{"compound": "cobalt aluminide (CoAl)", "space_group": "P6̄m2", "method": "DFT-r2SCAN", "volume [Å³ per atom]": 12.1}